{"formula": "In4P2AsSb", "sg": "#115", "xc": "GFN1-xTB (tight binding)", "atomic volume [A^3/atom]": 28.7}